Calculated properties

tetragonal BaNaAs (P4/nmm) was studied in SCAN, where its calculated direct band gap equals 0.846 eV.